Mg4Al3Ge4 (C2/m) | DFT (r2SCAN) | calculated band gap 0.00 eV